According to r2SCAN meta-GGA, the substitutional Ni-S pair (both on Cu sites) in Cu in Fm-3m, cubic (108-site supercell, 4.40 Å apart, on lattice sites 4.37 Å apart, sharing 2 host neighbours) has a local magnetic moment on Ni of 0.00 μB and a local magnetic moment on S of 0.00 μB.

At the RPBE on r²SCAN geometries level, vacancy-mediated Ni diffusion in NbC in Fm-3m, cubic (on Nb's site, paired with a vacancy of Nb) shows a magnetic moment of Ni in the lowest-energy state of 0.55 μB.